DFT results

Q: What does r2SCAN, from the optical spectrum give for Sm2Fe4Co13 (R3m)?
A: The plasma energy of the free electrons is 3.34 eV.

Task: estimate the r2SCAN with the coupling to phonons result for Pt7Cu (Fm-3m, #225).
Answer: Sommerfeld coefficient γ in r2SCAN 34.19 mJ/(mol K²)

As measured, Ga0.5In0.5Sb (alloy, F-43m) has an electronic permittivity of 14.9 (polycrystal, 300 K, infrared reflectivity).
Q: What does HSEsol give for CuAu-ordered InGaSb2?
A: The electronic permittivity is 14.33, the lowest optical vibration at Γ is 49 cm⁻¹ and the highest vibration at Γ, with the longitudinal shift is 222 cm⁻¹.

Task: estimate the r²SCAN result for Fe7Co4Ga (P-1, #2).
Answer: formation energy -0.14 eV per atom

Task: estimate the r²SCAN result for Ti3VMo(21-1) (P21/m, #11).
Answer: surface energy 2.13 J/m²

Q: What does r²SCAN give for Mn2FeGa (Imm2, #44)?
A: The formation energy is -0.12 eV per atom.

Task: estimate the r²SCAN result for CuGaSeS (I212121).
Answer: volume 20.1 Å³ per atom

Q: What does r2SCAN+U give for CuFeO3 (P2/m)?
A: The formation energy is -1.10 eV per atom.